Computed values

Crystal  Space group  Case  Theory  Remark  Result
glassy InGaZnO4  -  Zn atom (neighbours O at 1.84, 1.87 and 1.96 Å; nearest metal Ga at 3.05 Å; 2.42 Å from the defect) at an O vacancy (charge +2; the missing O was bonded to 2 In and 1 Zn; nearest metals In at 1.9 Å, In at 2.3 Å, Zn at 2.4 Å, Ga at 3.4 Å and Ga at 3.5 Å)  r2SCAN ΔSCF  not checked against measurements; a learned potential made the glass; includes a lasting rearrangement of the glass; without the cell's charged background, about 0.2 eV higher per unit of positive charge  ΔBE(Zn 2p) relative to the Zn mean in the defect-free film 0.78 eV
amorphous In-Zn-O with In:Zn = 1:2  -  Zn atom (neighbours O at 1.95, 1.99 and 2.18 Å; H at 1.55 Å; nearest metal Zn at 2.73 Å; 1.55 Å from the defect) at interstitial H (charge -1; as H on metal; nearest metals Zn at 1.5 Å, In at 2.2 Å, Zn at 2.5 Å, In at 2.6 Å and Zn at 2.8 Å)  LAK ΔSCF on r2SCAN geometries  not checked against measurements; a learned potential made the glass; usually not the lowest form at this charge; includes a lasting rearrangement of the glass; without the cell's charged background, about 0.2 eV higher per unit of positive charge  ΔBE(Zn 2p) relative to the Zn mean in the defect-free film 0.27 eV
In-Ga-Zn oxide (amorphous, 1:3:6 metal atomic ratio)  -  Zn atom (with a share of the trapped electrons; neighbours O at 1.97, 1.98 and 2.02 Å; nearest metal Zn at 2.34 Å; 3.72 Å from the defect) at interstitial H (charge -1; as a hydroxyl; nearest metals Zn at 2.4 Å, Zn at 2.5 Å, Ga at 2.8 Å, Ga at 2.9 Å and Zn at 2.9 Å)  r2SCAN ΔSCF  not checked against measurements; a learned potential made the glass; it may ionize in a larger cell; metals trap two of the electrons, and in HSE06 such forms are almost never as stable as charge +1; without the cell's charged background, about 0.2 eV higher per unit of positive charge  ΔBE(Zn 2p) relative to the Zn mean in the defect-free film -1.06 eV
amorphous In-Ga-Zn oxide (In:Ga:Zn = 1:3:2)  -  Zn atom (neighbours O at 1.97, 1.97, 2.01 and 2.04 Å; nearest metal Zn at 3.02 Å; 2.65 Å from the defect) at an O vacancy (charge +2; the missing O was bonded to 1 In, 1 Ga and 1 Zn; nearest metals In at 2.2 Å, Ga at 2.5 Å, Zn at 2.7 Å, Zn at 3.0 Å and Ga at 3.8 Å)  LAK ΔSCF on r2SCAN geometries  not checked against measurements; a learned potential made the glass; includes a lasting rearrangement of the glass; without the cell's charged background, about 0.2 eV higher per unit of positive charge  ΔBE(Zn 2p) relative to the Zn mean in the defect-free film -0.62 eV
amorphous In-Zn oxide (In:Zn = 1:5)  -  Zn atom (neighbours O at 1.98, 1.99, 1.99 and 2.04 Å; nearest metal Zn at 2.71 Å; 2.05 Å from the defect) at an O vacancy (charge +2; the missing O was bonded to 4 Zn; nearest metals Zn at 1.7 Å, Zn at 2.1 Å, Zn at 2.9 Å, Zn at 2.9 Å and Zn at 3.0 Å)  r2SCAN ΔSCF  not checked against measurements; a learned potential made the glass; without the cell's charged background, about 0.2 eV higher per unit of positive charge  ΔBE(Zn 2p) relative to the Zn mean in the defect-free film 0.03 eV
amorphous In-Zn-O with In:Zn = 1:1  -  Zn atom (neighbours O at 1.96, 1.97, 1.97 and 1.98 Å; nearest metal In at 2.94 Å; 2.2 Å from the defect) at an O vacancy (charge +2; the missing O was bonded to 2 In and 1 Zn; nearest metals In at 2.1 Å, Zn at 2.2 Å, In at 2.3 Å, Zn at 2.9 Å and In at 2.9 Å)  LAK ΔSCF on r2SCAN geometries  not checked against measurements; a learned potential made the glass; without the cell's charged background, about 0.2 eV higher per unit of positive charge  ΔBE(Zn 2p) relative to the Zn mean in the defect-free film 0.22 eV
amorphous Ga-Zn oxide (Ga:Zn = 1:2)  -  Zn atom (neighbours O at 1.92, 2.05, 2.10 and 2.12 Å; nearest metal Ga at 2.76 Å; 2.42 Å from the defect) at an O vacancy (charge +2; the missing O was bonded to 2 Ga and 2 Zn; nearest metals Ga at 2.1 Å, Zn at 2.4 Å, Zn at 2.8 Å, Ga at 3.0 Å and Zn at 3.4 Å)  LAK ΔSCF on r2SCAN geometries  not checked against measurements; a learned potential made the glass; includes a lasting rearrangement of the glass; without the cell's charged background, about 0.2 eV higher per unit of positive charge  ΔBE(Zn 2p) relative to the Zn mean in the defect-free film 0.56 eV
amorphous HfO2/amorphous InGaZnO4 heterostructure  -  Zn atom (bonded to 4 O at 1.87 to 2.11 Å; 4.0 Å from the defect's centre; 1.3 Å into the amorphous HfO2 from the interface) at an O vacancy with added F (charge +1; 0.8 Å into the amorphous InGaZnO4 from the interface) in a stack  HSE06 ΔSCF  atoms' shifts narrowly missed their lab check; one small model of the interface; includes a wider rearrangement of the stack; atoms move off their sites  Zn 2p core-level shift (CLS) referenced to the same atom in the defect-free cell 0.25 eV
In-Ga-Zn oxide (amorphous, 3:1:2 metal atomic ratio)  -  random atom, pristine structure  HSE06 ΔSCF on r2SCAN geometries  not checked against measurements; a learned potential made the glass  Zn 2p XPS binding-energy shift from the element's mean in the defect-free film (14-site average) -0.07 eV; Zn 2p BE shift vs. the defect-free film's Zn mean (lowest of 14 sites) -0.39 eV; Zn 2p BE shift vs. the defect-free film's Zn mean (highest of 14 sites) 0.31 eV; 1-standard-deviation spread of the Zn 2p XPS chemical shift over 14 sites 0.20 eV
amorphous In-Ga-Zn oxide (In:Ga:Zn = 5:1:6)  -  random atom, defect-free  LAK ΔSCF on r2SCAN geometries  not checked against measurements; a learned potential made the glass  Zn 2p XPS binding-energy shift from the element's average in the defect-free film (mean over the 3 sites 5-fold coordinated by O) -0.08 eV
amorphous In-Ga-Zn oxide (In:Ga:Zn = 2:2:1)  -  Zn atom (neighbours O at 1.91, 1.93, 1.98 and 2.08 Å; nearest metal Zn at 2.87 Å), defect-free, quenched sample 1  r2SCAN ΔSCF  not checked against measurements; a learned potential made the glass  ΔBE(Zn 2p) relative to the Zn mean in the defect-free film 0.20 eV
amorphous In-Zn-O with In:Zn = 1:3  -  Zn atom (neighbours O at 1.94, 1.96 and 1.97 Å; H at 1.74 Å; nearest metal Zn at 3.03 Å; 1.74 Å from the defect) at an O vacancy holding one H (charge +1; as H on metal; the missing O was bonded to 1 In and 3 Zn; nearest metals Zn at 1.9 Å, In at 2.1 Å, Zn at 2.3 Å, Zn at 2.8 Å and Zn at 3.2 Å)  HSE06 ΔSCF on r2SCAN geometries  not checked against measurements; a learned potential made the glass; without the cell's charged background, about 0.2 eV higher per unit of positive charge  ΔBE(Zn 2p) relative to the Zn mean in the defect-free film 0.49 eV
In-Ga-Zn oxide (amorphous, 1:4:1 metal atomic ratio)  -  Zn atom (neighbours O at 1.94, 1.95, 2.26 and 2.36 Å; H at 1.58 Å; nearest metal Ga at 2.92 Å; 1.58 Å from the defect) at interstitial H (charge -1; as H on metal; nearest metals Zn at 1.6 Å, Ga at 1.8 Å, Ga at 2.7 Å, Ga at 3.4 Å and Ga at 3.4 Å)  HSE06 ΔSCF on r2SCAN geometries  not checked against measurements; a learned potential made the glass; usually not the lowest form at this charge; without the cell's charged background, about 0.2 eV higher per unit of positive charge  ΔBE(Zn 2p) relative to the Zn mean in the defect-free film -0.12 eV
silicon  -  Zn_Si–Zn_Si, charge -2, atom: Zn with 3 Si at 2.33 Å and 1 Zn at 2.88 Å, part of the defect  r2SCAN ΔSCF  such values missed their lab check, which had only other elements; one k-point can split like atoms by about 0.3 eV  Zn 2p binding energy minus that of zinc substituting for silicon in charge state -2 0.67 eV; initial-state Zn 2p binding-energy shift with respect to the Zn_Si defect with charge -2 0.33 eV; final-state component of the Zn 2p CLS (vs. Zn_Si with q = -2) 0.34 eV
bixbyite indium oxide  Ia-3  Zn_In–Vac_O, charge +1, on the In site with 6 O at 2.13 to 2.23 Å, atom: Zn with 5 O at 2.01 to 2.17 Å, part of the defect  r2SCAN ΔSCF  such values missed their lab check, which had only other elements  Zn 2p binding energy minus that of zinc substituting for indium in charge state -1 0.97 eV; initial-state Zn 2p binding-energy shift with respect to the Zn_In defect with charge -1 1.17 eV; final-state component of the Zn 2p CLS (vs. Zn_In with q = -1) -0.20 eV
amorphous In-Ga-Zn oxide (In:Ga:Zn = 1:1:2)  -  Zn atom (neighbours O at 1.93, 1.94, 1.97 and 2.07 Å; nearest metal Zn at 2.87 Å; 2.25 Å from the defect) at interstitial H (charge +1; as a hydroxyl; nearest metals Zn at 2.2 Å, Zn at 2.5 Å, Zn at 2.5 Å, In at 2.7 Å and Zn at 3.1 Å)  HSE06 ΔSCF on r2SCAN geometries  not checked against measurements; a learned potential made the glass; without the cell's charged background, about 0.2 eV higher per unit of positive charge  ΔBE(Zn 2p) relative to the Zn mean in the defect-free film -0.14 eV